DFT results

Formula; Symmetry; Method; Remark; Mean distance to the nearest neighbour [Å]
Sr2CaGa3Si3H3; R3; PBEsol; doubtful; 2.087